Calculated properties

DFT (r2SCAN) run on Al3La5Pt2 in Cmcm, #63 finished: Pt-site V_zz = 46.4 ×10²¹ V/m², asymmetry parameter of the electric field gradient at Pt = 0.04
r2SCAN+rVV10 run on Au2Cs5IO in Immm, #71, 197Au Mössbauer spectrum finished: quadrupole splitting (QS) at the Au site = 0.18 mm/s, Au-site V_zz = 1.72 ×10²¹ V/m², asymmetry parameter of the electric field gradient at Au = 0.17
r2SCAN+rVV10 shifted to the HSE06 gap run on BrCl6Cs2Cu in I4/mmm, #139 finished: 589 nm refractive index = 1.36
hybrid DFT (HSE06) run on AgAsIn2S2 in I-4m2, #119, silver-on-indium antisite defect finished: (-1/-2) CTL above the VBM = 0.76 eV, (-1/-2) CTL below the CBM = 0.04 eV
r2SCAN+rVV10 run on S2SnTi in P3m1, #156 finished: visible transmittance T_vis at a film thickness of 10 nm = 36 %
DFT (r2SCAN) run on AuNaO in I4/mmm, #139, 197Au Mössbauer spectrum finished: quadrupole splitting (QS) at the Au site = -3.90 mm/s, Au-site V_zz = -36.5 ×10²¹ V/m², asymmetry parameter of the electric field gradient at Au = 0.18
DFT (r2SCAN) run on ordered Hf0.5Ti0.5O2 in P1, #1, neutral titanium-site vacancy, under Ti-rich growth conditions, 1a site at x = 0.0, y = 0.38, z = 0.24 finished: defect formation enthalpy ΔH_f = 13.9 eV
r2SCAN with HSE06 band edges run on Bi7Nb3O18 in P1, #1, chlorine substituting for oxygen, lattice site 1a (0.12 0.5 0.43), growth environment most favourable for its incorporation (remark: further charges may be stable) finished: ΔE_f(q = +1) with the Fermi energy at the VBM = -0.11 eV
DFT (r2SCAN) run on Al11AuMg17 in Cm, #8 finished: Au-site V_zz = 3.94 ×10²¹ V/m², asymmetry parameter of the electric field gradient at Au = 0.46, magnitude of e²qQ/h at the Au site = 52.1 MHz, highest Au NQR frequency = 26.9 MHz
r2SCAN with HSE06 band edges run on ordered Hf0.25Zr0.75O2 in I-42m, #121, hafnium-site vacancy, in the growth limit that most favours this defect finished: ΔE_f(q = +1) with the Fermi energy at the VBM = 3.71 eV, ΔE_f(q = -4) with the Fermi energy at the VBM = 13.09 eV
DFT (r2SCAN) run on AuI4O12Rb in C2, #5 finished: root mean square displacement (RMSD) of I along the crystallographic a axis at 298 K = 0.103 Å, I rms displacement from equilibrium along b, ⟨u_b²⟩^(1/2), at 298 K = 0.120 Å, √⟨u_c²⟩ of I at 298 K = 0.106 Å, root mean square displacement (RMSD) of O along the crystallographic a axis at 298 K = 0.137 Å, O rms displacement from equilibrium along b, ⟨u_b²⟩^(1/2), at 298 K = 0.144 Å, √⟨u_c²⟩ of O at 298 K = 0.141 Å
r2SCAN + spin-orbit coupling run on Co6La12Si in Im-3, #204 finished: MAE per unit volume = 0.056 MJ/m³, E_MAE = 0.030 meV per magnetic atom
HSE06 + spin-orbit coupling run on Br8Hg2PdRb2 in C2/m, #12, hole-type charge carriers finished: highest power factor normalised by the relaxation time at 300 K = 7.4 ×10¹⁰ W/(m K² s), highest power factor normalised by the relaxation time at 600 K = 6.3 ×10¹⁰ W/(m K² s), highest power factor normalised by the relaxation time at 900 K = 6.5 ×10¹⁰ W/(m K² s)
r2SCAN + spin-orbit coupling run on Co4Ga3Zr2 in Cmce, #64 finished: MAE per unit volume = 0.12 MJ/m³, E_MAE = 0.023 meV per magnetic atom
r2SCAN+rVV10 run on AuScSnTe3 in P21/m, #11, 197Au Mössbauer spectrum finished: quadrupole splitting (QS) at the Au site = 1.90 mm/s, Au-site V_zz = 16.7 ×10²¹ V/m², asymmetry parameter of the electric field gradient at Au = 0.66
DFT (r2SCAN) run on O14P4Rh2Sr in P-1, #2 finished: root mean square displacement (RMSD) of Sr along the crystallographic a axis at 298 K = 0.138 Å, Sr rms displacement from equilibrium along b, ⟨u_b²⟩^(1/2), at 298 K = 0.079 Å, √⟨u_c²⟩ of Sr at 298 K = 0.111 Å, root mean square displacement (RMSD) of Rh along the crystallographic a axis at 298 K = 0.058 Å, Rh rms displacement from equilibrium along b, ⟨u_b²⟩^(1/2), at 298 K = 0.056 Å, √⟨u_c²⟩ of Rh at 298 K = 0.059 Å
r2SCAN+rVV10 run on P-62m Pd2Si(10-10) on I41/a CaZnF4(101) finished: d_min (film–substrate) = 1.65 Å, interfacial dipole energy = -0.17 eV
r2SCAN+U run on AsCaCoO5 in P212121, #19 finished: electron effective mass along [100] = 4.7 m_0
DFT (r2SCAN) run on NaRuO2 in C2/m finished: T_C = 241 K, spin-wave stiffness = 142 meV Å², micromagnetic exchange constant = 1.3 pJ/m
DFT (r2SCAN) run on GaIrMg in I212121, #24, 193Ir Mössbauer spectrum finished: quadrupole splitting (QS) at the Ir site = -4.63 mm/s, Ir-site V_zz = -30.0 ×10²¹ V/m², asymmetry parameter of the electric field gradient at Ir = 0.07
DFT (r2SCAN) run on ordered Mg0.75Zn0.25O in Cm, #8 finished: per-axis rms displacement of Mg atoms from equilibrium at 0 K = 0.050 Å, per-axis rms displacement of Zn atoms from equilibrium at 0 K = 0.042 Å, per-axis rms displacement of O atoms from equilibrium at 0 K = 0.054 Å
r2SCAN + spin-orbit coupling run on Cl9Cs3Mn2Pb in P-3m1, #164 finished: MAE per unit volume = 0.0010 MJ/m³, E_MAE = 0.0013 meV per magnetic atom
r2SCAN with HSE06 band edges run on tetragonal double perovskite CaO6Sr2W, niobium substituting for tungsten, in the growth limit that most favours this defect (remark: The perfect crystal gains by a distortion that a defect or a carrier set off in another calculation, so it is probably unstable at 0 K, and these numbers are for the undistorted form) finished: formation energy (E_F = E_g/2) = 0.31 eV
DFT (r2SCAN) run on AuIr2Nb2 in P4/mbm, #127 finished: magnitude of e²qQ/h at the Ir site = 31.2 MHz, highest Ir NQR frequency = 15.7 MHz, Au-site V_zz = 12.9 ×10²¹ V/m², asymmetry parameter of the electric field gradient at Au = 0.00, magnitude of e²qQ/h at the Au site = 171 MHz, highest Au NQR frequency = 85.3 MHz
DFT (r2SCAN) run on TaAuZn in P4/nmm finished: Au-site V_zz = -0.77 ×10²¹ V/m², asymmetry parameter of the electric field gradient at Au = 0.00
DFT (r2SCAN) run on NdScSi in I4/mmm, #139, neutral neodymium-site vacancy, Nd-rich conditions (remark: ends as Sc on Nd's site beside a vacancy of Sc) finished: defect formation enthalpy ΔH_f = 2.2 eV
DFT (r2SCAN) run on amorphous TiO2 on a Ge7Sn substrate (remark: a learned potential made the glass; this method failed its lab check) finished: insulator mass density ρ = 3.211 g/cm^3, insulator's high-frequency relative permittivity ε_∞ = 4.547
DFT (r2SCAN) run on ordered Sr1.25Ca0.75Si in Pm, #6 finished: polaron effective mass m_p* (holes) = 1.0 m_0
DFT (r2SCAN) run on BrDyO4W in P-1, #2 finished: hole Fröhlich parameter α_h = 7.93
r2SCAN with HSE06 band edges run on BN3Sr3 in P4/mmm, #123, native boron interstitial (remark: further charges may be stable) finished: (+3/+2) CTL above the VBM = 1.22 eV, (+3/+2) CTL below the CBM = 0.11 eV, (+2/+1) CTL above the VBM = 1.28 eV, (+2/+1) CTL below the CBM = 0.05 eV, (+1/0) CTL above the VBM = 1.31 eV, (+1/0) CTL below the CBM = 0.01 eV
DFT (r2SCAN) run on Au2Ba3Sn4 in C2/m, #12, 197Au Mössbauer spectrum finished: quadrupole splitting (QS) at the Au site = 2.91 mm/s, Au-site V_zz = 27.3 ×10²¹ V/m², asymmetry parameter of the electric field gradient at Au = 0.12
DFT (r2SCAN) run on BiCo6Y12 in Im-3, #204 finished: mean spins by Hirshfeld partitioning (Co) = 0.83 μB